With DFT (r2SCAN), we obtain for tetragonal strontium ruthenium rhodium silicide Sr2RuRh3Si4 in No. 115 an absolute value of eQV_zz/h at the ruthenium nucleus of 43.5 MHz and a highest NQR transition frequency for Ru of 13.0 MHz.
Calculations on monoclinic palladium diselenide in No. 12 with DFT (r2SCAN) yield a L* of 79, a redness (a*) of -3, a b* value of 5 and a chroma in the CIE L*a*b* colour space of 5.
With DFT (r2SCAN), we obtain for orthorhombic intermetallic YZrIn2 in No. 65 a magnetic moment per atom of 0.00 μB per atom.
Calculations on hexagonal thorium copper antimonide ThCuSb in No. 187 with DFT (r2SCAN) yield a cell volume per atom of 23.4 Å³/atom.
With r2SCAN+rVV10, we obtain for tetragonal intermetallic BaMgAgBi2 in No. 119 a Bader partial charge averaged over Ba sites of 1.30 e, a Bader partial charge averaged over Mg sites of 1.52 e, a Bader partial charge averaged over Ag sites of -0.39 e and a Bader partial charge averaged over Bi sites of -1.22 e.
With DFT (r2SCAN), we obtain for orthorhombic scandium monocarbide in No. 62 an ε_2^inter(0.5 eV) of 16, an ε_2^inter(0.75 eV) of 16, an ε_2^inter(1 eV) of 11, an ε_2^inter(1.25 eV) of 9.8, an ε_2^inter(1.5 eV) of 9.4 and an ε_2^inter(2 eV) of 6.6.
With r2SCAN+U, we obtain for SrMnF4 in I41/a a formation enthalpy of -3.57 eV/atom.
With r2SCAN+rVV10, we obtain for tetragonal lanthanum yttrium phosphide La2YP2 in No. 127 a B_0 of 74 GPa.